Ni2TlS2 [I4/mmm]; DFT-r2SCAN; theoretical density: 6.99 g cm⁻³; formation energy with respect to competing phases: 58 meV atom⁻¹; cohesive energy per atom: 3.85 eV/atom; DOS at the Fermi level: 0.75 per eV per atom
AsOBr [P21]; r2SCAN+rVV10; theoretical density: 4.03 g cm⁻³; formation energy with respect to competing phases: 2 meV atom⁻¹; cohesive energy per atom: 3.40 eV/atom
IrRuFe2 [I4/mmm]; DFT-r2SCAN; theoretical density: 12.74 g cm⁻³; formation energy with respect to competing phases: 42 meV atom⁻¹; cohesive energy per atom: 5.78 eV/atom; DOS at the Fermi level: 0.47 per eV per atom
2H-NbLiS2 [P63/mmc]; rev-vdW-DF2; theoretical density: 4.35 g cm⁻³; formation energy with respect to competing phases: -62 meV atom⁻¹
Ra2WO5 [Pna21]; DFT-r2SCAN; theoretical density: 9.08 g cm⁻³; formation energy with respect to competing phases: -28 meV atom⁻¹; cohesive energy per atom: 6.00 eV/atom
NiCaN2 [Amm2]; DFT-r2SCAN; theoretical density: 4.50 g cm⁻³; formation energy with respect to competing phases: 214 meV atom⁻¹; cohesive energy per atom: 4.44 eV/atom; DOS at the Fermi level: 0.33 per eV per atom
VKB2O6 [Cm]; DFT-r2SCAN; theoretical density: 2.67 g cm⁻³; cohesive energy per atom: 6.02 eV/atom
Lu2GeI2 [R-3m]; vdW-DF3-opt2; theoretical density: 7.41 g cm⁻³; formation energy with respect to competing phases: -51 meV atom⁻¹
MoO3·H2O [C2]; r2SCAN+rVV10; theoretical density: 3.70 g cm⁻³; formation energy with respect to competing phases: 12 meV atom⁻¹; cohesive energy per atom: 4.79 eV/atom [expt.: H2MoO4 (phase not stated): density 3.112 g/cm³]
Pd3Ca2Ge4 [Cmce]; DFT-r2SCAN; theoretical density: 6.94 g cm⁻³; formation energy with respect to competing phases: 93 meV atom⁻¹; cohesive energy per atom: 4.17 eV/atom; DOS at the Fermi level: 0.45 per eV per atom
cristobalite-type phosphorus oxynitride [I212121]; DFT-r2SCAN; theoretical density: 2.72 g cm⁻³; cohesive energy per atom: 4.96 eV/atom
PtCaGe [P63/mmc]; DFT-PBEsol; theoretical density: 8.55 g cm⁻³; DOS at the Fermi level: 0.42 per eV per atom